Simulation summary

PBEsol+D3 gives monoclinic CaClI (C2/m) (at 1 GPa) a theoretical smallest direct gap of 4.008 eV.